DFT results

Formula & Symmetry & System & Functional & Result & experiment \\
\hline
Hf2ZrGa3Al6 & Fmmm, no. 69 & -0.8% biaxial strain in the (001) plane & r2SCAN & unit-cell edge length a 5.460 angstrom; b-axis length 8.979 angstrom; c 16.55 angstrom; density 6.705 g cm⁻³; mean nearest-neighbour distance 2.730 angstrom; min. Al–1NN distance 2.730 angstrom & - \\
Sc4C2SbTe & P-6m2 & - & PBEsol & unit-cell edge length a 3.441 angstrom; c 13.68 angstrom; density 5.363 g cm⁻³; mean nearest-neighbour distance 2.481 angstrom & - \\
Mg4CuAl & I422, no. 97 & - & r2SCAN & unit-cell edge length a 6.747 angstrom; c 5.084 angstrom; density 2.694 g cm⁻³; mean nearest-neighbour distance 2.740 angstrom; average distance between Al and its 10 nearest neighbours 2.779 angstrom & - \\
Ag2CdSnSe4 & I-42m & - & r2SCAN & unit-cell edge length a 6.008 angstrom; c 12.43 angstrom; density 5.647 g cm⁻³; mean nearest-neighbour distance 2.598 angstrom; min. Cd–1NN distance 2.679 angstrom; d_max from Cd to its first coordination shell 2.679 angstrom & Ag2CdSnSe4 (orthorhombic, Cmc21): density 5.821 g/cm³ (calculated from X-ray cell) \\
Ge2SSe3 & Cm, no. 8 & -2.4% biaxial strain in the (001) plane & r2SCAN+D3(BJ) & unit-cell edge length a 10.75 angstrom; b-axis length 5.916 angstrom; c 6.197 angstrom; density 4.188 g cm⁻³; mean nearest-neighbour distance 2.293 angstrom; min. Ge–1NN distance 2.231 angstrom & - \\
MgCdSi2P4 & I-4, no. 82 & -2.4% biaxial strain in the (001) plane & HSE06 & unit-cell edge length a 5.562 angstrom; c 10.66 angstrom; density 3.189 g cm⁻³; mean nearest-neighbour distance 2.313 angstrom; min. P–1NN distance 2.243 angstrom; d_max from P to its first coordination shell 2.543 angstrom & - \\
Cd4Hg2S3TeSe2 & Cm, no. 8 & -1.2% biaxial strain in the (001) plane & r2SCAN & unit-cell edge length a 22.07 angstrom; b-axis length 4.262 angstrom; c 7.111 angstrom; density 6.120 g cm⁻³; mean nearest-neighbour distance 2.576 angstrom; min. Te–1NN distance 2.765 angstrom & - \\
Zn3In2Se6 & R3 & - & PBEsol & unit-cell edge length a 6.933 angstrom; c 19.79 angstrom; density 5.441 g cm⁻³; mean nearest-neighbour distance 2.465 angstrom; average distance between Zn and its 4 nearest neighbours 2.463 angstrom & - \\